Simulation summary

## ordered Hf<sub>0.25</sub>Ti<sub>0.75</sub>C (P4/mmm)
DFT (PBE) results
electronic density of states near the Fermi level (within about 0.2 eV): 0.150 states/eV per atom

## A15 V3Si (Pm-3n)
DFT (PBE) results
electronic density of states near the Fermi level (within about 0.2 eV): 1.519 states/eV per atom